Computed values

Q: What does DFT (PBEsol) give for platinum iridium oxide (PtIrO4) [Cmmm, No. 65]?
A: The formation energy is -0.70 eV/atom.

Task: estimate the DFT (r2SCAN) result for ReRh2 [Cmcm].
Answer: formation energy -0.19 eV/atom

Q: What does DFT (r2SCAN) give for neodymium dititanate [P2_1/c, No. 14]?
A: The formation energy is -3.58 eV/atom.

Q: What does DFT (PBEsol) give for Mg2RhAl [F-43m]?
A: The formation energy is -0.37 eV/atom.

Q: What does DFT (PBE) give for intermetallic BaSrZn [I4mm, No. 107]?
A: The formation energy is -0.14 eV/atom.

Q: What does r2SCAN+rVV10 give for TiBF [Cmcm, No. 63]?
A: The formation energy is -1.93 eV/atom.

Task: estimate the r2SCAN+rVV10 result for α-quartz germanium(IV) oxide [P3_121, No. 152].
Answer: formation energy -1.80 eV/atom
When it is measured, the formation enthalpy is -131.7 kcal/mol (quartz type).

Task: estimate the r2SCAN+D4 result for hafnium(IV) sulfide [R-3m, No. 166].
Answer: formation energy -1.81 eV/atom

Task: estimate the DFT (r2SCAN) result for intermetallic YPt2 [Fd-3m, No. 227].
Answer: formation energy -1.17 eV/atom

Q: What does optB86b-vdW give for thallium monofluoride-I?
A: The formation energy is -1.78 eV/atom.
In experiments on TlF (Pbcm), the formation enthalpy is -312.5 kJ/mol (298 K).

Task: estimate the r2SCAN+rVV10 result for cesium rhodium germanide (CsRhGe) [P4/nmm, No. 129].
Answer: formation energy -0.44 eV/atom

Q: What does DFT (PBE) give for intermetallic Mg2Rh2AgCd [P-3m1, No. 164]?
A: The formation energy is -0.31 eV/atom.

Q: What does DFT (r2SCAN) give for strontium zinc beryllium fluoride (Sr2ZnBeF8) [P2_1, No. 4]?
A: The formation energy is -3.62 eV/atom.

Task: estimate the DFT (r2SCAN) result for LaC6 [P6/mmm].
Answer: formation energy -0.14 eV/atom

Task: estimate the hybrid DFT (HSE06) result for In2Ge2O7 [Fd-3m].
Answer: formation energy -1.66 eV/atom

Q: What does r2SCAN+rVV10 give for rubidium zinc telluride (Rb6Zn2Te7) [Cmmm, No. 65]?
A: The formation energy is -0.91 eV/atom.

Task: estimate the DFT (r2SCAN) result for LiUSiO5 [P21/c].
Answer: formation energy -3.13 eV/atom

Task: estimate the DFT (r2SCAN) result for lithium lanthanum antimonide (LiLaSb2) [I4/mmm, No. 139].
Answer: formation energy -1.05 eV/atom

Task: estimate the r2SCAN+rVV10 result for scandium oxide chloride [P-6m2, No. 187].
Answer: formation energy -3.08 eV/atom
In experiments on ScOCl (Pmmn), the formation enthalpy is -957.3 kJ/mol (298 K).

Task: estimate the DFT (r2SCAN) result for CsGaOBr2 [P-4, No. 81].
Answer: formation energy -1.71 eV/atom

Task: estimate the DFT (r2SCAN) result for intermetallic ThIrSn [P-62m, No. 189].
Answer: formation energy -0.97 eV/atom

Q: What does DFT (PBE) give for potassium cobalt thallium hydride (K2CoTlH6) [Fm-3m, No. 225]?
A: The formation energy is -0.11 eV/atom.

Q: What does r2SCAN+rVV10 give for BiSn3Se4Br [Cm, No. 8]?
A: The formation energy is -0.47 eV/atom.

Q: What does DFT (r2SCAN) give for potassium niobium oxide (K2Nb4O11) [R3c, No. 161]?
A: The formation energy is -2.84 eV/atom.